Calculated properties

| compound | system | method | bond length from Hf to the ligand's O on N [Å] | Hf–N(amine) distance [Å] | shortest bond distance r(Hf–OH) [Å] | greatest hafnium–oxygen distance to coordinated OH⁻ [Å] | distance from Hf to the nearest coordinated water oxygen [Å] | longest Hf–OH2 bond length [Å] |
|---|---|---|---|---|---|---|---|---|
| [Hf(NH₂O)(OH)₃(H₂O)₂] in aqueous solution | distorted pentagonal bipyramidal, singlet, ligand bound by 1 O on N and 1 amine N; ligand, in any protonation state: hydroxylamine | B3LYP-D4/C-PCM with no outer waters | 2.085 | 2.272 | 2.050 | 2.072 | 2.350 | 2.365 |